Calculations on Ge3Si3N8 (C2) (+0.5% uniaxial strain along [100]) with PBEsol+D3(BJ) yield a calculated E_g of 2.80 eV.
With LDA, we obtain for Mo2RhNiAl4 (R-3m, no. 166) (at 12 GPa) an average DOS within approximately ±0.2 eV of the Fermi level of 1.067 states/eV per atom.